According to HSE06, a pair made of Nb substituting for Hf and Mg substituting for Hf in monoclinic HfO₂ in P2₁/c, monoclinic (in its lowest form at each charge) (remark: the pair may not be bound; the supercell may bias an open shell's anisotropy; not checked against measurements) has a formation energy change ΔE_form at the VBM for defect charge -3 and a -1.5% hydrostatic change in cell volume of 115 meV, a formation energy change ΔE_form at the VBM for defect charge -3 and a +1.5% hydrostatic change in cell volume of -68 meV, an E_form(ε_biax = -2%) − E_form(ε_biax = 0), (001) plane, q = -3, E_F = E_V of 290 meV, an E_form(ε_biax = +2%) − E_form(ε_biax = 0), (001) plane, q = -3, E_F = E_V of -248 meV, a ΔE^f (q = -3, E_F = E_v, σ ∥ [100], ε = -1%) of 139 meV and a ΔE^f (q = -3, E_F = E_v, σ ∥ [100], ε = +1%) of -137 meV.

According to HSE06, Ir at a substitutional site in Ge (in its lowest form at each charge) has a formation energy change ΔE_form at the VBM for defect charge +1 and a -1.5% hydrostatic change in cell volume of -23 meV, a formation energy change ΔE_form at the VBM for defect charge +1 and a +1.5% hydrostatic change in cell volume of 23 meV, a ΔE_f at -2% biaxial strain in the (001) plane, lowest-energy defect orientation, q = +1, E_F = E_VBM of 41 meV, a ΔE_f at +2% biaxial strain in the (001) plane, lowest-energy defect orientation, q = +1, E_F = E_VBM of 200 meV, a formation energy at -1% strain under [110] uniaxial stress relative to the unstrained crystal, charge state +1, energetically most favourable orientation, Fermi level at the valence band maximum of 56 meV and a formation energy at +1% strain under [110] uniaxial stress relative to the unstrained crystal, charge state +1, energetically most favourable orientation, Fermi level at the valence band maximum of 52 meV.

According to HSE06, a pair made of vanadium substituting for Si and Mg substituting for Si in 4H-SiC (in its lowest form at each charge) (remark: not checked against measurements) has a formation energy change ΔE_form at the VBM for defect charge -2 and a -1.5% hydrostatic change in cell volume of 260 meV, a formation energy change ΔE_form at the VBM for defect charge -2 and a +1.5% hydrostatic change in cell volume of -257 meV, an E_form(ε_biax = -2%) − E_form(ε_biax = 0), (001) plane, q = -2, E_F = E_V of 452 meV, an E_form(ε_biax = +2%) − E_form(ε_biax = 0), (001) plane, q = -2, E_F = E_V of -851 meV, a formation energy at -1% strain under [100] uniaxial stress relative to the unstrained crystal, charge state -2, energetically most favourable orientation, Fermi level at the valence band maximum of -52 meV and a formation energy at +1% strain under [100] uniaxial stress relative to the unstrained crystal, charge state -2, energetically most favourable orientation, Fermi level at the valence band maximum of -226 meV.

According to HSE06, a pair made of an O vacancy and Ca substituting for Ga in monoclinic Ga₂O₃ (in its lowest form at each charge) (remark: not checked against measurements) has a formation energy change ΔE_form at the VBM for defect charge -1 and a -1.5% hydrostatic change in cell volume of 109 meV, a formation energy change ΔE_form at the VBM for defect charge -1 and a +1.5% hydrostatic change in cell volume of -118 meV, an E_form(ε_biax = -2%) − E_form(ε_biax = 0), (001) plane, q = -1, E_F = E_V of 96 meV, an E_form(ε_biax = +2%) − E_form(ε_biax = 0), (001) plane, q = -1, E_F = E_V of -282 meV, a ΔE^f (q = -1, E_F = E_v, σ ∥ [100], ε = -1%) of 49 meV and a ΔE^f (q = -1, E_F = E_v, σ ∥ [100], ε = +1%) of -54 meV.

At the HSE06 level, a pair made of Hf substituting for Y and Ca substituting for Y in cubic Y₂O₃ in Ia-3, cubic (in its lowest form at each charge) (remark: the supercell may bias an open shell's anisotropy; unreliable, as a carrier is only weakly bound; not checked against measurements) shows a formation energy change ΔE_form at the VBM for defect charge -1 and a -1.5% hydrostatic change in cell volume of -37 meV, a formation energy change ΔE_form at the VBM for defect charge -1 and a +1.5% hydrostatic change in cell volume of 32 meV, a ΔE_f at -2% biaxial strain in the (001) plane, lowest-energy defect orientation, q = -1, E_F = E_VBM of -92 meV, a ΔE_f at +2% biaxial strain in the (001) plane, lowest-energy defect orientation, q = -1, E_F = E_VBM of -15 meV, a formation energy at -1% strain under [110] uniaxial stress relative to the unstrained crystal, charge state -1, energetically most favourable orientation, Fermi level at the valence band maximum of -31 meV and a formation energy at +1% strain under [110] uniaxial stress relative to the unstrained crystal, charge state -1, energetically most favourable orientation, Fermi level at the valence band maximum of -14 meV.

According to HSE06, a pair made of a Mg vacancy and Al substituting for Mg in MgO (in its lowest form at each charge) (remark: the supercell may bias an open shell's anisotropy; not checked against measurements) has a formation energy change ΔE_form at the VBM for defect charge +1 and a -1.5% hydrostatic change in cell volume of -36 meV, a formation energy change ΔE_form at the VBM for defect charge +1 and a +1.5% hydrostatic change in cell volume of 27 meV, a ΔE_f at -2% biaxial strain in the (001) plane, lowest-energy defect orientation, q = +1, E_F = E_VBM of -75 meV, a ΔE_f at +2% biaxial strain in the (001) plane, lowest-energy defect orientation, q = +1, E_F = E_VBM of 8 meV, a formation energy at -1% strain under [110] uniaxial stress relative to the unstrained crystal, charge state +1, energetically most favourable orientation, Fermi level at the valence band maximum of 2 meV and a formation energy at +1% strain under [110] uniaxial stress relative to the unstrained crystal, charge state +1, energetically most favourable orientation, Fermi level at the valence band maximum of 31 meV.

According to HSE06, a pair made of an interstitial H atom and Hf substituting for La in hexagonal La₂O₃ in P-3m1, trigonal (in its lowest form at each charge) (remark: not checked against measurements) has a formation energy change ΔE_form at the VBM for defect charge +2 and a -1.5% hydrostatic change in cell volume of 40 meV, a formation energy change ΔE_form at the VBM for defect charge +2 and a +1.5% hydrostatic change in cell volume of -49 meV, an E_form(ε_biax = -2%) − E_form(ε_biax = 0), (001) plane, q = +2, E_F = E_V of -78 meV, an E_form(ε_biax = +2%) − E_form(ε_biax = 0), (001) plane, q = +2, E_F = E_V of 211 meV, a formation energy at -1% strain under [100] uniaxial stress relative to the unstrained crystal, charge state +2, energetically most favourable orientation, Fermi level at the valence band maximum of 32 meV and a formation energy at +1% strain under [100] uniaxial stress relative to the unstrained crystal, charge state +2, energetically most favourable orientation, Fermi level at the valence band maximum of -1 meV.

According to HSE06, a pair made of an interstitial Na atom and Au at a substitutional site in Si (in its lowest form at each charge) (remark: the spin is unsure) has a formation energy change ΔE_form at the VBM for defect charge +1 and a -1.5% hydrostatic change in cell volume of 158 meV, a formation energy change ΔE_form at the VBM for defect charge +1 and a +1.5% hydrostatic change in cell volume of -154 meV, a ΔE_f at -2% biaxial strain in the (001) plane, lowest-energy defect orientation, q = +1, E_F = E_VBM of 118 meV, a ΔE_f at +2% biaxial strain in the (001) plane, lowest-energy defect orientation, q = +1, E_F = E_VBM of -318 meV, a formation energy at -1% strain under [110] uniaxial stress relative to the unstrained crystal, charge state +1, energetically most favourable orientation, Fermi level at the valence band maximum of 68 meV and a formation energy at +1% strain under [110] uniaxial stress relative to the unstrained crystal, charge state +1, energetically most favourable orientation, Fermi level at the valence band maximum of -106 meV.

At the HSE06 level, a pair made of S substituting for N and Ge substituting for Al in AlN (in its lowest form at each charge) (remark: not checked against measurements) shows a change in defect formation energy at -1.5% volumetric strain under hydrostatic deformation, charge state 0 of 351 meV, a change in defect formation energy at +1.5% volumetric strain under hydrostatic deformation, charge state 0 of -345 meV, a strain-induced shift in formation energy under -2% in-plane biaxial strain on (001), charge state q = 0 of 534 meV, a strain-induced shift in formation energy under +2% in-plane biaxial strain on (001), charge state q = 0 of -560 meV, a change in defect formation energy at -1% strain under uniaxial stress along [100] for charge state 0, most favorable orientation of 93 meV and a change in defect formation energy at +1% strain under uniaxial stress along [100] for charge state 0, most favorable orientation of -107 meV.

At the HSE06 level, a pair made of O substituting for P and Be substituting for In in InP (in its lowest form at each charge) shows a formation energy change ΔE_form at the VBM for defect charge +2 and a -1.5% hydrostatic change in cell volume of 102 meV, a formation energy change ΔE_form at the VBM for defect charge +2 and a +1.5% hydrostatic change in cell volume of -112 meV, a ΔE_f at -2% biaxial strain in the (001) plane, lowest-energy defect orientation, q = +2, E_F = E_VBM of 128 meV, a ΔE_f at +2% biaxial strain in the (001) plane, lowest-energy defect orientation, q = +2, E_F = E_VBM of 33 meV, a formation energy at -1% strain under [110] uniaxial stress relative to the unstrained crystal, charge state +2, energetically most favourable orientation, Fermi level at the valence band maximum of 88 meV and a formation energy at +1% strain under [110] uniaxial stress relative to the unstrained crystal, charge state +2, energetically most favourable orientation, Fermi level at the valence band maximum of 0 meV.

According to HSE06, Zr on Si's site next to interstitial Li in alpha-quartz SiO2 in P3221 (in its lowest form at each charge) (remark: not checked against measurements) has a formation energy change ΔE_form at the VBM for defect charge +1 and a -1.5% hydrostatic change in cell volume of 70 meV, a formation energy change ΔE_form at the VBM for defect charge +1 and a +1.5% hydrostatic change in cell volume of -61 meV, an E_form(ε_biax = -2%) − E_form(ε_biax = 0), (001) plane, q = +1, E_F = E_V of 215 meV, an E_form(ε_biax = +2%) − E_form(ε_biax = 0), (001) plane, q = +1, E_F = E_V of -162 meV, a formation energy at -1% strain under [100] uniaxial stress relative to the unstrained crystal, charge state +1, energetically most favourable orientation, Fermi level at the valence band maximum of -18 meV and a formation energy at +1% strain under [100] uniaxial stress relative to the unstrained crystal, charge state +1, energetically most favourable orientation, Fermi level at the valence band maximum of -69 meV.

At the HSE06 level, a pair made of an interstitial F atom and Ga substituting for In in bixbyite In₂O₃ (in its lowest form at each charge) (remark: not checked against measurements) shows a formation energy change ΔE_form at the VBM for defect charge -1 and a -1.5% hydrostatic change in cell volume of -26 meV, a formation energy change ΔE_form at the VBM for defect charge -1 and a +1.5% hydrostatic change in cell volume of 21 meV, a ΔE_f at -2% biaxial strain in the (001) plane, lowest-energy defect orientation, q = -1, E_F = E_VBM of -54 meV, a ΔE_f at +2% biaxial strain in the (001) plane, lowest-energy defect orientation, q = -1, E_F = E_VBM of 17 meV, a formation energy at -1% strain under [110] uniaxial stress relative to the unstrained crystal, charge state -1, energetically most favourable orientation, Fermi level at the valence band maximum of -43 meV and a formation energy at +1% strain under [110] uniaxial stress relative to the unstrained crystal, charge state -1, energetically most favourable orientation, Fermi level at the valence band maximum of -33 meV.

At the HSE06 level, interstitial Fe in α-Al2O3 in R-3c (in its lowest form at each charge) (remark: the spin is unsure; not checked against measurements) shows a formation energy change ΔE_form at the VBM for defect charge +2 and a -1.5% hydrostatic change in cell volume of 244 meV, a formation energy change ΔE_form at the VBM for defect charge +2 and a +1.5% hydrostatic change in cell volume of -234 meV, an E_form(ε_biax = -2%) − E_form(ε_biax = 0), (001) plane, q = +2, E_F = E_V of 370 meV, an E_form(ε_biax = +2%) − E_form(ε_biax = 0), (001) plane, q = +2, E_F = E_V of 96 meV, a ΔE^f (q = +2, E_F = E_v, σ ∥ [100], ε = -1%) of 66 meV and a ΔE^f (q = +2, E_F = E_v, σ ∥ [100], ε = +1%) of 17 meV.

According to HSE06, a pair made of Si substituting for Ga and N substituting for P in GaP (in its lowest form at each charge) (remark: not checked against measurements) has a change in defect formation energy at -1.5% volumetric strain under hydrostatic deformation, charge state 0 of -207 meV, a change in defect formation energy at +1.5% volumetric strain under hydrostatic deformation, charge state 0 of 196 meV, a ΔE_f at -2% biaxial strain in the (001) plane, lowest-energy defect orientation, q = 0 of -358 meV, a ΔE_f at +2% biaxial strain in the (001) plane, lowest-energy defect orientation, q = 0 of 266 meV and a change in defect formation energy at -1% strain under uniaxial stress along [110] for charge state 0, most favorable orientation of -83 meV.

At the HSE06 level, a pair made of an interstitial H atom and Ca substituting for La in rhombohedral LaAlO₃ (in its lowest form at each charge) (remark: rough, as the host's stress is far from linear; the pair may not be bound; not checked against measurements) shows a formation energy change ΔE_form at the VBM for defect charge -2 and a -1.5% hydrostatic change in cell volume of 93 meV, a formation energy change ΔE_form at the VBM for defect charge -2 and a +1.5% hydrostatic change in cell volume of -94 meV, an E_form(ε_biax = +2%) − E_form(ε_biax = 0), (001) plane, q = -2, E_F = E_V of -272 meV and a formation energy at -1% strain under [100] uniaxial stress relative to the unstrained crystal, charge state -2, energetically most favourable orientation, Fermi level at the valence band maximum of -189 meV.

At the HSE06 level, Hf on Ge's site next to a vacancy of Ge in α-quartz GeO2 in P3121 (in its lowest form at each charge) (remark: not checked against measurements) shows a change in defect formation energy at -1.5% volumetric strain under hydrostatic deformation, charge state 0 of -69 meV, a change in defect formation energy at +1.5% volumetric strain under hydrostatic deformation, charge state 0 of 69 meV, a strain-induced shift in formation energy under -2% in-plane biaxial strain on (001), charge state q = 0 of -287 meV, a strain-induced shift in formation energy under +2% in-plane biaxial strain on (001), charge state q = 0 of 296 meV, a change in defect formation energy at -1% strain under uniaxial stress along [100] for charge state 0, most favorable orientation of -132 meV and a change in defect formation energy at +1% strain under uniaxial stress along [100] for charge state 0, most favorable orientation of -20 meV.